amorphous SiBCN with 8 at.% H (Si<sub>28</sub>B<sub>24</sub>N<sub>54</sub>C<sub>8</sub>H<sub>10</sub> model), reaction Si-C + H2O → Si-OH + H-C of one molecule with one Si-C bond, at one 2.01 Å bond picked as typical, with the attacked Si bonded to 2 N and 2 C, and the leaving C to 4 Si at angles of 91°, 115° and 117° to the bond, with the molecule beside it, before it reacts
functional: r2SCAN+rVV10
remark: the glass is a bond-switching model
Bader charge on Si at the site of attack: 2.95 e
QTAIM charge of the leaving C atom: -2.59 e
AIM charge on the oxygen atom from the reactant molecule: -1.45 e
Bader charge q(H) of the transferred atom: 0.62 e

reaction Zr(CH3)* → Zr(CH2)* + H* on Si-terminated ZrSi2(021) (axes c < a < b)
functional: optB88-vdW//rev-vdW-DF2
remark: the same calculation in rev-vdW-DF2 missed its lab check; the barrier may be too low, as DFT didn't follow the whole path
activation barrier relative to the adsorbed reactant: 1.13 eV

polar orthorhombic (Pca21) HfO2 with Si on 6.25% of the cation sites, with the dopants filling adjacent cation planes in turn, normal to the polar phase's c axis, stress-free, Hf30Si2O64 cell, uniform polarization reversal through the tetragonal structure
functional: r2SCAN+rVV10
remark: this method missed its lab check; the tetragonal structure is distorted; real films switch at far lower fields
theoretical intrinsic coercivity from the steepest slope of the polarization-reversal path, forward: 11.8 MV/cm
ideal coercive field from the steepest point of the switching energy profile, backward: 11.2 MV/cm

heterostructure of monolayer InSe on polar monolayer α-In<sub>2</sub>Se<sub>3</sub>, 1×1 on 1×1 cells, the polar layer strained to fit, the polar layer's dipole towards InSe, which lies on its fourfold side
functional: r2SCAN+rVV10
remark: not checked against measurements
theoretical bandgap: 0.91 eV

SiOCH modeled as methylated amorphous SiO<sub>2</sub> with 2.8 Si-CH<sub>3</sub> and 1.4 OH groups per nm², following O-H* + MoOCl<sub>4</sub> → O-MoOCl<sub>3</sub>* + HCl, reaction MoOCl3* + H2 → MoHCl3(OH)*, 1.45 nm² cell
functional: r2SCAN+rVV10
remark: one patch of a glass that a learned potential made; the reference surface relaxed to a lower form; the slab may have a lower form
d<sub>TS</sub>(H–O) of the bond formed in the reaction: 1.17 angstrom
d<sub>TS</sub>(Mo–H) of the bond formed in the reaction: 1.84 angstrom
H-H separation in the transition state, bond broken in the reaction: 1.18 angstrom
lower bound on the magnitude of the imaginary vibrational frequency at the transition state: 1422 cm⁻¹

the second transition state in the aqueous oxidation of the Si-Si bond of Si(SiH3)F2-SiH3 (a cluster model of silicon) by HO2⁻, 3 further explicit waters, etchant at 1 mol/L, multistep oxidation; at this point: Si-O forms and Si-O breaks
functional: B3LYP-D4/C-PCM
Si-Si bond distance (bond to the leaving group): 2.359 angstrom
abs(ν<sub>imag</sub>): 44 cm⁻¹

amorphous indium gallium zinc oxide with an atomic ratio of In:Ga:Zn = 1:1:2, O atom (bonded to 1 In, 1 Ga and 1 Zn at 1.82 to 2.04 Å), defect-free, quenched sample 5
functional: r2SCAN with semicore states
remark: such values missed their lab check; a learned potential made the glass
¹⁷O C_Q: 5.35 MHz

amorphous indium gallium zinc oxide with an atomic ratio of In:Ga:Zn = 1:2:1, H atom (of a hydroxyl; nearest O at 0.975 and 1.82 Å; its O has Ga at 1.93 Å (which has 5 O), In at 2.33 Å (4 O)) at interstitial H (charge -1; as a hydroxyl; nearest metals Ga at 2.5 Å, Ga at 2.6 Å, Zn at 2.6 Å, In at 2.8 Å and Ga at 2.8 Å)
functional: LAK on r2SCAN geometries
remark: such values missed their lab check, which had only other elements; a learned potential made the glass; it may ionize in a larger cell; metals trap two of the electrons, and in HSE06 such forms are almost never as stable as charge +1
²H QCC (C_Q): 0.253 MHz
EFG asymmetry parameter η: 0.04

BEt3 adsorbed on hydroxylated α-Al2O3(0001), with 15.3 bridging OH per nm², coverage 0.73 per nm², intact
functional: r2SCAN+rVV10
adsorbate charge state from Bader charge analysis (net charge, electron gain negative): 0.00 e
change in vacuum level on adsorption: 0.01 eV

amorphous fluorinated silicon oxide (SiOF) with 7 at.% fluorine (simulation cell Si<sub>36</sub>F<sub>8</sub>O<sub>68</sub>), reaction Si-F + HCl → Si-Cl + HF of one molecule with one Si-F bond, at one 1.58 Å bond picked for a low product, with the attacked Si bonded to 1 F and 3 O, and the leaving F to 1 Si
functional: rev-vdW-DF2 on r2SCAN+rVV10 geometries
remark: the same calculation in r2SCAN+rVV10 missed its lab check on reaction energies; the glass is a bond-switching model
E(reacted glass) + E(gas-phase by-product) − E(pristine glass) − E(gas-phase reactant): 0.37 eV

gaseous Ta(OMe)3, name: trimethoxotantalum
functional: B2GP-PLYP-D3(BJ)//ωB97X-D3(BJ)
remark: not checked against measurements; spin-contaminated; the ion is at best metastable
adiabatic electron affinity (EA_a): -0.55 eV
vertical detachment energy of the anion: 0.37 eV

wurtzite ZnO(0001) film sandwiched between two Pd(111) electrodes under short-circuit boundary conditions, 8 cation planes thick, fcc Pd strained to fit the film, abrupt single-domain model, planes counted from the interface that the polarization points away from
functional: r2SCAN+rVV10
remark: not checked against measurements
average atoms-in-molecules (AIM) charge per cation in cation layer 7: 1.27 e
average atoms-in-molecules (AIM) charge per cation in cation layer 8: 1.10 e